Formula, Space group, Functional, Computed electronic band gap [eV]
TiTeSe, P3̄m1, HSE06, 0.00